DFT results

1. monoclinic HfO₂ in P2₁/c, interstitial rhodium atom, M_tot = 0 μ_B at q = +3, M_tot = 1 μ_B at q = +2: HISS (remark: a lower electronic state was found; an unsure charge correction; the host also self-traps holes; such barriers missed their lab check, and real ones can be far lower) classical h⁺ capture barrier (CCD curve crossing, q_initial = +2) 0.00 eV, Marcus hole-capture barrier, q = +2 0.02 eV